{"formula": "NiYCaSe3", "sg": "C2/m", "xc": "DFT (r2SCAN)", "volume [Å³/atom]": 23.0}
{"formula": "IrAlPbO6", "sg": "P-31c", "xc": "DFT (r2SCAN)", "volume [Å³/atom]": 11.3}
{"formula": "MnRb2GeS4", "sg": "Fddd", "xc": "r2SCAN+rVV10", "energy of formation [eV/atom]": -1.07}
{"formula": "Pb3I2O6Cl4", "sg": "C2/c", "xc": "r2SCAN shifted to the HSE06 gap+SOC", "refractive index at 589 nm (at 9° from c)": 2.21, "refractive index at 589 nm (along b)": 2.22, "refractive index at 589 nm (nearly perpendicular to the bc plane)": 2.29}